Calculated properties

Q: What does PBEsol give for the Zn_Pt defect in Mg5YPt (#63) (substitution level 1/6)?
A: The density of states within about 0.4 eV of the Fermi level is 0.492 states/eV per atom.

Task: estimate the PBEsol result for Hf2SiGe (#123).
Answer: density of states within about 0.4 eV of the Fermi level 0.285 states/eV per atom, shear modulus (Hill average) 45.09 GPa, Young's modulus (Hill average) 121.0 GPa, energy of mixing from HfSi and HfGe in the Fm-3m structure 2.072 meV/atom, Poisson's ratio (Hill average) 0.341 and longitudinal speed of sound in a polycrystal 4.334 km/s

Task: estimate the r2SCAN+SOC result for the As_Pt defect in PtIn2 (#225) (substitution level 1/8).
Answer: density of states within about 0.4 eV of the Fermi level 0.308 states/eV per atom

Task: estimate the PBEsol result for the v_Sb^{×} defect in Zr4Sb2AsP (#164) (periodic cell with 32 atoms).
Answer: density of states within about 0.4 eV of the Fermi level 0.399 states/eV per atom

Task: estimate the vdW-DF2 result for a neutral Pt vacancy in BaPtZn3 (I4mm) (25-atom cell).
Answer: density of states within about 0.4 eV of the Fermi level 0.522 states/eV per atom

Q: What does r2SCAN+rVV10+SOC give for Sb substituting for S (site 2 of 7) in Nb2Mo2S7Se (Pm) (1 in 14)?
A: The density of states within about 0.4 eV of the Fermi level is 0.465 states/eV per atom.

Task: estimate the HSE06 result for CoPdAs6 (#12).
Answer: density of states within about 0.4 eV of the Fermi level 0.324 states/eV per atom

Task: estimate the r²SCAN result for the Zn_Pt defect (site 3 of 4) in MoPt9In2 (#123) (substitution level 1/18).
Answer: density of states within about 0.4 eV of the Fermi level 0.553 states/eV per atom

Q: What does rMS-RPBEl give for Ir6Te15Se (#2) (far configuration)?
A: The density of states within about 0.4 eV of the Fermi level is 0.321 states/eV per atom.

Q: What does rev-vdW-DF2 give for Nb2B3 (#15)?
A: The density of states within about 0.4 eV of the Fermi level is 0.289 states/eV per atom.

Q: What does MS-PBEl give for TaCo2 (#227)?
A: The density of states within about 0.4 eV of the Fermi level is 1.093 states/eV per atom, the spin polarisation near the Fermi level is -0.03 % and the largest spin moment on one atom is 1.255 μB.

Task: estimate the HSEsol result for A15 Nb3Te.
Answer: density of states within about 0.4 eV of the Fermi level 0.430 states/eV per atom

Q: What does HSE06 give for the v_Th^{×} defect in ThOs2 (#227) (periodic cell with 24 atoms)?
A: The density of states within about 0.4 eV of the Fermi level is 0.678 states/eV per atom.

Q: What does LDA give for BaSrPd2P2 (#164)?
A: The density of states within about 0.4 eV of the Fermi level is 0.582 states/eV per atom.

Q: What does WC give for Rh3CuZn2 (#65)?
A: The density of states within about 0.4 eV of the Fermi level is 1.157 states/eV per atom.

Task: estimate the r²SCAN result for CaIn3 (#194).
Answer: density of states within about 0.4 eV of the Fermi level 0.477 states/eV per atom

Task: estimate the rVV10 result for the Ga_W defect (10-fold site) in NbWS3Te (#25) (substitution level 1/4).
Answer: density of states within about 0.4 eV of the Fermi level 0.341 states/eV per atom

Task: estimate the PBEsol result for the v_Zn^{×} defect (next to 2 Ni and 8 Zn) in YNiZn11 (#2) (periodic cell with 26 atoms).
Answer: density of states within about 0.4 eV of the Fermi level 0.398 states/eV per atom

Task: estimate the r2SCAN+rVV10 result for the As_Al defect (next to 9 Al and 3 Mo) in MoAl5 (#167) (substitution level 1/40).
Answer: density of states within about 0.4 eV of the Fermi level 0.274 states/eV per atom

Q: What does PBEsol give for the Al_Ge defect (next to 2 Ge and 2 Sn) in Sn5Ge5Si2 (#6) (substitution level 1/10)?
A: The density of states within about 0.4 eV of the Fermi level is 0.161 states/eV per atom.

Q: What does OFR2 give for RuIr2Cu2Al4 (#5)?
A: The density of states within about 0.4 eV of the Fermi level is 0.648 states/eV per atom.

Q: What does MS2 give for Mg2LaAs2 (#164)?
A: The density of states within about 0.4 eV of the Fermi level is 0.346 states/eV per atom.

Task: estimate the PBEsol result for VFe2S4 (#8).
Answer: density of states within about 0.4 eV of the Fermi level 0.703 states/eV per atom and energy of mixing from V3S4 and Fe3S4 in the C2/m structure -23.72 meV/atom

Q: What does PBEsol give for Zr3Hf2TiGeSi2 (#38)?
A: The density of states within about 0.4 eV of the Fermi level is 0.690 states/eV per atom and the energy of mixing from Zr3Ti3GeSi2 and Zr3Hf3GeSi2 in the P-62m structure is 4.929 meV/atom.